Ca2ZnNi2 (space group C2/m)
functional: r²SCAN
DOS near E<sub>F</sub> (about ±0.4 eV): 0.531 states/eV per atom

Ni3Se5O (space group R3)
functional: optB88-vdW
DOS near E<sub>F</sub> (about ±0.4 eV): 0.564 states/eV per atom